Within r2SCAN, TiCr5Al2 (P-4m2) (keeping the TiCr5Ga2 lattice) (remark: doubtful) is found to have an average nearest-neighbor distance ⟨dNN⟩ of 2.356 angstrom. CsAs4N3O6 (P6/mmm) (+1.8% [1-100]/[11-20] shear strain) was studied in HSE06, where its average nearest-neighbor distance ⟨dNN⟩ equals 1.773 angstrom, its shortest Cs nearest-neighbour distance equals 3.325 angstrom and its longest Cs bond length in the first coordination shell equals 3.359 angstrom. Rb2PbSe2 (Ibam) (keeping the Rb2PbTe2 lattice) was studied in HSE06, where its average nearest-neighbor distance ⟨dNN⟩ equals 3.316 angstrom and its mean bond length between the Se site and its 2 nearest neighbours equals 3.021 angstrom. Within r2SCAN, RuZrVN2 (R3m) (on the lattice of RuZrNbN2) is found to have an average nearest-neighbor distance ⟨dNN⟩ of 2.105 angstrom and a mean bond length between the V site and its 3 nearest neighbours of 2.119 angstrom. Within r2SCAN, Ba3SrNb2O9 (P-3m1) (+6.75% [0001]/[11-20] shear strain) is found to have an average nearest-neighbor distance ⟨dNN⟩ of 2.150 angstrom, a shortest Nb nearest-neighbour distance of 1.875 angstrom and a longest Nb bond length in the first coordination shell of 1.912 angstrom. CsPbInBr5Cl (P1) (pressure: 3 GPa) was studied in PBEsol, where its average nearest-neighbor distance ⟨dNN⟩ equals 2.713 angstrom. Fe2CoPt2Ni3 (Pmmm) (-2.25% uniaxial strain along [100], other dimensions held) was studied in PBEsol, where its average nearest-neighbor distance ⟨dNN⟩ equals 2.521 angstrom, its shortest Pt nearest-neighbour distance equals 2.521 angstrom and its longest Pt bond length in the first coordination shell equals 2.583 angstrom. Co3RuAg6Cu6 (Pm) (uniaxial [100] strain of +1%, laterally clamped) was studied in PBEsol, where its average nearest-neighbor distance ⟨dNN⟩ equals 2.603 angstrom, its shortest Ag nearest-neighbour distance equals 2.658 angstrom and its longest Ag bond length in the first coordination shell equals 2.828 angstrom.